harmonic transition-state theory on rev-vdW-DF2 predicts that CH3CH(CH2)CH3(ads) → CH3C(CH2)CH3(ads) + H(ads) on Al-terminated Al3Ti(110) (remark: this method missed its lab check on barriers) has a log10 of the rate constant of the forward reaction in s⁻¹ at 200 °C of 3.8, a log10 of the rate constant of the forward reaction in s⁻¹ at 300 °C of 5.4, a log10 of the rate constant of the forward reaction in s⁻¹ at 400 °C of 6.6 and a log10 of the reverse rate constant in s⁻¹ at 300 °C, per site at unit coverages of 6.7.
harmonic transition-state theory on r²SCAN+rVV10//rev-vdW-DF2 gives the reaction SiF2I* → SiF2* + I* on Si-terminated PtSi(011) (axes b < a < c) (remark: the same calculation in rev-vdW-DF2 missed its lab check on barriers) a log10 of the rate constant of the forward reaction in s⁻¹ at 200 °C of 11.8, a log10 of the rate constant of the forward reaction in s⁻¹ at 300 °C of 11.9, a log10 of the rate constant of the forward reaction in s⁻¹ at 400 °C of 12.1 and a log10 of the reverse rate constant in s⁻¹ at 300 °C, per site at unit coverages of 8.0.
harmonic transition-state theory on optB88-vdW//rev-vdW-DF2 predicts that *Al(C2H5)3Cl + *TaCl4 → *Al(C2H5)2Cl + *Ta(C2H5)Cl4 on Al-terminated Al3Ta(110) (remark: the same calculation in rev-vdW-DF2 missed its lab check on barriers; the program warned about an electronic state; the surface itself rearranges) has a log10 k_fwd (s⁻¹ per site, unit coverages) at 200 °C of -6.2, a log10 k_fwd (s⁻¹ per site, unit coverages) at 300 °C of -3.2 and a log10 k_fwd (s⁻¹ per site, unit coverages) at 400 °C of -1.0.
harmonic transition-state theory on RPBE//rev-vdW-DF2 gives the loss of one N atom from adsorbed CH3N to the Cu(111) surface, leaving CH3* and N* a log10 of the rate constant of the forward reaction in s⁻¹ at 200 °C of -9.4, a log10 of the rate constant of the forward reaction in s⁻¹ at 300 °C of -5.4, a log10 of the rate constant of the forward reaction in s⁻¹ at 400 °C of -2.6 and a log10 of the reverse rate constant in s⁻¹ at 300 °C, per site at unit coverages of 7.3.
harmonic transition-state theory on RPBE//rev-vdW-DF2 predicts that the loss of one O atom from adsorbed HCHO to the Ru(0001) surface, leaving CH2* and O* has a log10 of the rate constant of the forward reaction in s⁻¹ at 200 °C of 4.9, a log10 of the rate constant of the forward reaction in s⁻¹ at 300 °C of 6.4, a log10 of the rate constant of the forward reaction in s⁻¹ at 400 °C of 7.5, a log10 of the reverse rate constant in s⁻¹ at 300 °C, per site at unit coverages of -3.4 and a reactive sticking coefficient at 300 °C (log10) of -6.2.
harmonic transition-state theory on RPBE//rev-vdW-DF2 predicts that the reaction SiCl3F* → SiCl2F* + Cl* on Co/Si-terminated CoSi(100) (remark: DFT didn't follow the whole path; the reactant is unbound in this method, so this means little) has a log10 of the rate constant of the forward reaction in s⁻¹ at 200 °C of 6.3, a log10 of the rate constant of the forward reaction in s⁻¹ at 300 °C of 7.3 and a log10 of the rate constant of the forward reaction in s⁻¹ at 400 °C of 8.0.
harmonic transition-state theory on RPBE//rev-vdW-DF2 predicts that the reaction cyclo[CH2CH2CH2CH2CHCH]* → cyclo[CH2CH2CH2CHCHCH]* + H* on Al-terminated γ-TiAl(110) (remark: the reactant is unbound in this method, so this means little) has a log10 of the rate constant of the forward reaction in s⁻¹ at 200 °C of -1.4, a log10 of the rate constant of the forward reaction in s⁻¹ at 300 °C of 1.0 and a log10 of the rate constant of the forward reaction in s⁻¹ at 400 °C of 2.7.
harmonic transition-state theory on optB88-vdW//rev-vdW-DF2 gives the loss of one H atom from adsorbed AlHCl2 to the Ni(111) surface, leaving AlCl2* and H* (remark: the same calculation in rev-vdW-DF2 missed its lab check on barriers; the saddle is mainly another motion than the bond's breaking) a log10 of the rate constant of the forward reaction in s⁻¹ at 200 °C of 11.3, a log10 of the rate constant of the forward reaction in s⁻¹ at 300 °C of 11.6, a log10 of the rate constant of the forward reaction in s⁻¹ at 400 °C of 11.8, a log10 of the reverse rate constant in s⁻¹ at 300 °C, per site at unit coverages of 4.8 and a reactive sticking coefficient at 300 °C (log10) of 0.0.
harmonic transition-state theory on optB88-vdW//rev-vdW-DF2 predicts that CH3C(CH2)CH3* dissociation to CH3C(CH)CH3* and H* on the Mo/N termination of β-Mo2N(001) (remark: the same calculation in rev-vdW-DF2 missed its lab check on barriers) has a log10 of the rate constant of the forward reaction in s⁻¹ at 200 °C of 7.4, a log10 of the rate constant of the forward reaction in s⁻¹ at 300 °C of 8.3, a log10 of the rate constant of the forward reaction in s⁻¹ at 400 °C of 9.0, a log10 of the reverse rate constant in s⁻¹ at 300 °C, per site at unit coverages of 7.7 and a reactive sticking coefficient at 300 °C (log10) of 0.0.
harmonic transition-state theory on RPBE//rev-vdW-DF2 predicts that the reaction Ir(MeCp)(cod)* → Ir(cyclo[C(CH2)CHCHCHCH])(cod)* + H* on Ir(111) (cod: 1,5-cyclooctadiene) (remark: the reactant is unbound in this method, so this means little) has a log10 of the rate constant of the forward reaction in s⁻¹ at 200 °C of 6.7, a log10 of the rate constant of the forward reaction in s⁻¹ at 300 °C of 7.8 and a log10 of the rate constant of the forward reaction in s⁻¹ at 400 °C of 8.6.
harmonic transition-state theory on r²SCAN+rVV10//rev-vdW-DF2 predicts that the dissociation of adsorbed COOH into adsorbed CO2 and H on the Al/Sc-terminated Al3Sc(111) surface (remark: the same calculation in rev-vdW-DF2 missed its lab check on barriers) has a log10 of the rate constant of the forward reaction in s⁻¹ at 200 °C of 6.1, a log10 of the rate constant of the forward reaction in s⁻¹ at 300 °C of 7.4, a log10 of the rate constant of the forward reaction in s⁻¹ at 400 °C of 8.3 and a log10 of the reverse rate constant in s⁻¹ at 300 °C, per site at unit coverages of -0.6.
harmonic transition-state theory on RPBE//rev-vdW-DF2 gives cyclo[SiSiSi]* ring opening to SiSiSi* over Mo(321) (remark: an adsorbate's atoms are at most weakly bonded to each other; the saddle has no imaginary mode on a rigid slab) a log10 of the rate constant of the forward reaction in s⁻¹ at 200 °C of 10.9, a log10 of the rate constant of the forward reaction in s⁻¹ at 300 °C of 11.2, a log10 of the rate constant of the forward reaction in s⁻¹ at 400 °C of 11.4 and a common logarithm of the rate constant of the back reaction in s⁻¹ at 300 °C of -1.4.
harmonic transition-state theory on rev-vdW-DF2 predicts that the reaction AlH3(N(CH3)3)* → AlH2(N(CH3)3)* + H* on Al-terminated RuAl(100) precovered with 2.5 acac per nm² (1.61 nm² cell, acac: acetylacetonate) (remark: this method missed its lab check on clean surfaces' barriers; may be too fast, as any rise to the separated fragments isn't counted) has a log10 of the rate constant of the forward reaction in s⁻¹ at 200 °C of 2.9, a log10 of the rate constant of the forward reaction in s⁻¹ at 300 °C of 4.7, a log10 of the rate constant of the forward reaction in s⁻¹ at 400 °C of 6.0 and a log10 of the reactive sticking coefficient at 300 °C, neglecting site blocking by the layer of -0.1.
harmonic transition-state theory on r²SCAN+rVV10//rev-vdW-DF2 gives the fragmentation of SiH2N(C(CH3)(NCH(CH3)2))(CH(CH3)2) adsorbed on Co(0001) into the surface species SiH2 and N,N'-diisopropylacetamidinate (iPr-amd: N,N'-diisopropylacetamidinate) (remark: the same calculation in rev-vdW-DF2 missed its lab check on barriers; its magnetic state may differ from rev-vdW-DF2's; the barrier may be far too high, as the path may not begin at the reactant's lowest pose; further bonds break past the saddle) a log10 of the rate constant of the forward reaction in s⁻¹ at 200 °C of 0.9, a log10 of the rate constant of the forward reaction in s⁻¹ at 300 °C of 2.8, a log10 of the rate constant of the forward reaction in s⁻¹ at 400 °C of 4.2 and a log10 of the reverse rate constant in s⁻¹ at 300 °C, per site at unit coverages of 1.9.
harmonic transition-state theory on optB88-vdW//rev-vdW-DF2 gives the step MoO(OH)Cl2* + H* → MoOCl2* + H2O* on Mo3Si(110) with Si termination (remark: the same calculation in rev-vdW-DF2 missed its lab check on barriers; a lower path, on which other bonds change too, may exist; only an estimate, as no saddle converged) a log10 k_fwd (s⁻¹ per site, unit coverages) at 200 °C of -3.3, a log10 k_fwd (s⁻¹ per site, unit coverages) at 300 °C of -0.3, a log10 k_fwd (s⁻¹ per site, unit coverages) at 400 °C of 1.8 and a log10 of the reverse rate constant in s⁻¹ at 300 °C, per site at unit coverages of 1.6.
harmonic transition-state theory on rev-vdW-DF2 predicts that the dissociation of adsorbed CH3CH(CH2)CH3 into adsorbed CH3CH(CH)CH3 and H on the Al/Co-terminated CoAl(110) surface (remark: this method missed its lab check on barriers) has a log10 of the rate constant of the forward reaction in s⁻¹ at 200 °C of 11.0, a log10 of the rate constant of the forward reaction in s⁻¹ at 300 °C of 11.3, a log10 of the rate constant of the forward reaction in s⁻¹ at 400 °C of 11.6 and a log10 of the reverse rate constant in s⁻¹ at 300 °C, per site at unit coverages of 5.9.
harmonic transition-state theory on rev-vdW-DF2 gives the reaction Ta(NH)* → TaN* + H* on N-terminated ε-TaN(10-11) (remark: this method missed its lab check on barriers) a log10 of the rate constant of the forward reaction in s⁻¹ at 200 °C of 4.5, a log10 of the rate constant of the forward reaction in s⁻¹ at 300 °C of 6.0, a log10 of the rate constant of the forward reaction in s⁻¹ at 400 °C of 7.0 and a log10 of the reverse rate constant in s⁻¹ at 300 °C, per site at unit coverages of -1.6.
harmonic transition-state theory on rev-vdW-DF2 gives the reaction SiHF2* → SiHF* + F* on Si-terminated tetragonal MoSi2(112) (remark: this method missed its lab check on barriers; the saddle is mainly another motion than the bond's breaking) a log10 of the rate constant of the forward reaction in s⁻¹ at 200 °C of 7.9, a log10 of the rate constant of the forward reaction in s⁻¹ at 300 °C of 8.6, a log10 of the rate constant of the forward reaction in s⁻¹ at 400 °C of 9.1 and a log10 of the reverse rate constant in s⁻¹ at 300 °C, per site at unit coverages of 7.2.
harmonic transition-state theory on RPBE//rev-vdW-DF2 predicts that the CHCHCHCHCHC* fragmentation step giving CHCHCH* + CHCHC* on a TiN(100) slab with an N/Ti mixed termination (remark: the saddle has no imaginary mode on a rigid slab) has a log10 of the rate constant of the forward reaction in s⁻¹ at 200 °C of -9.5, a log10 of the rate constant of the forward reaction in s⁻¹ at 300 °C of -5.7, a log10 of the rate constant of the forward reaction in s⁻¹ at 400 °C of -3.0 and a log10 of the reverse rate constant in s⁻¹ at 300 °C, per site at unit coverages of 3.4.
harmonic transition-state theory on r²SCAN+rVV10//rev-vdW-DF2 predicts that the elementary step NH3* + O* → NH2* + OH* on Al/Ir-terminated IrAl(110) (remark: the same calculation in rev-vdW-DF2 missed its lab check on barriers; the saddle has no imaginary mode on a rigid slab) has a log10 k_fwd (s⁻¹ per site, unit coverages) at 200 °C of 2.5, a log10 k_fwd (s⁻¹ per site, unit coverages) at 300 °C of 4.1, a log10 k_fwd (s⁻¹ per site, unit coverages) at 400 °C of 5.3 and a log10 of the reverse rate constant in s⁻¹ at 300 °C, per site at unit coverages of 6.3.
harmonic transition-state theory on RPBE//rev-vdW-DF2 gives the surface reaction NH3(ads) + Cl(ads) → NH2(ads) + HCl(ads) on Rh(111) bearing 4.0 preadsorbed Cl per nm² (periodic surface cell of 1.01 square nanometres) (remark: only an estimate, as no saddle converged) a log10 k_fwd (s⁻¹ per site, unit coverages) at 200 °C of -3.1, a log10 k_fwd (s⁻¹ per site, unit coverages) at 300 °C of -0.4 and a log10 k_fwd (s⁻¹ per site, unit coverages) at 400 °C of 1.6.
harmonic transition-state theory on rev-vdW-DF2 gives the reaction SiFN(CH3)2* → N(CH3)2* + SiF* on Ni-terminated δ-Ni2Si(100) (axes b < a < c) (remark: this method missed its lab check on barriers) a log10 of the rate constant of the forward reaction in s⁻¹ at 200 °C of 1.6, a log10 of the rate constant of the forward reaction in s⁻¹ at 300 °C of 3.7, a log10 of the rate constant of the forward reaction in s⁻¹ at 400 °C of 5.1 and a log10 of the reverse rate constant in s⁻¹ at 300 °C, per site at unit coverages of 7.5.
harmonic transition-state theory on r²SCAN+rVV10//rev-vdW-DF2 predicts that the reaction NiCp(NO)* → Ni(NO)* + (Cp)* on Si-terminated NiSi2(111) (remark: the same calculation in rev-vdW-DF2 missed its lab check on barriers) has a log10 of the rate constant of the forward reaction in s⁻¹ at 200 °C of 9.4, a log10 of the rate constant of the forward reaction in s⁻¹ at 300 °C of 10.1, a log10 of the rate constant of the forward reaction in s⁻¹ at 400 °C of 10.6, a log10 of the reverse rate constant in s⁻¹ at 300 °C, per site at unit coverages of 9.4 and a reactive sticking coefficient at 300 °C (log10) of 0.0.
harmonic transition-state theory on rev-vdW-DF2 gives CH3I(ads) → CH3(ads) + I(ads) on Si-terminated NbSi2(10-12) (remark: this method missed its lab check on barriers) a log10 of the rate constant of the forward reaction in s⁻¹ at 200 °C of 6.3, a log10 of the rate constant of the forward reaction in s⁻¹ at 300 °C of 7.4, a log10 of the rate constant of the forward reaction in s⁻¹ at 400 °C of 8.2, a log10 of the reverse rate constant in s⁻¹ at 300 °C, per site at unit coverages of -7.1 and a reactive sticking coefficient at 300 °C (log10) of -2.2.
harmonic transition-state theory on rev-vdW-DF2 predicts that scission of surface-bound W(CH3)3(CH) into surface-bound W(CH3)2(CH) and CH3 on W(110) (remark: this method missed its lab check on barriers) has a log10 of the rate constant of the forward reaction in s⁻¹ at 200 °C of 11.2, a log10 of the rate constant of the forward reaction in s⁻¹ at 300 °C of 11.5, a log10 of the rate constant of the forward reaction in s⁻¹ at 400 °C of 11.8 and a log10 of the reverse rate constant in s⁻¹ at 300 °C, per site at unit coverages of 4.2.
harmonic transition-state theory on r²SCAN+rVV10//rev-vdW-DF2 gives the dissociation of adsorbed SiH2I into adsorbed SiHI and H on the Ni/Si-terminated NiSi(111) surface (remark: the same calculation in rev-vdW-DF2 missed its lab check on barriers) a log10 of the rate constant of the forward reaction in s⁻¹ at 200 °C of 9.5, a log10 of the rate constant of the forward reaction in s⁻¹ at 300 °C of 10.1, a log10 of the rate constant of the forward reaction in s⁻¹ at 400 °C of 10.5 and a log10 of the reverse rate constant in s⁻¹ at 300 °C, per site at unit coverages of 4.6.
harmonic transition-state theory on r²SCAN+rVV10//rev-vdW-DF2 gives H scission step AlH2(N(CH3)3)* → AlH(N(CH3)3)* + H* on the Al/Ni termination of NiAl(110) (remark: the same calculation in rev-vdW-DF2 missed its lab check on barriers) a log10 of the rate constant of the forward reaction in s⁻¹ at 200 °C of 12.0, a log10 of the rate constant of the forward reaction in s⁻¹ at 300 °C of 12.3, a log10 of the rate constant of the forward reaction in s⁻¹ at 400 °C of 12.4 and a log10 of the reverse rate constant in s⁻¹ at 300 °C, per site at unit coverages of 11.1.